According to EAM (force field), TiCu5Ag3 [Imm2] (remark: doubtful: the cell and its end members may not have kept one structure) has an excess enthalpy over a mechanical mixture of I4/mmm TiCu8 and I4/mmm TiAg8 of 47.70 meV atom⁻¹.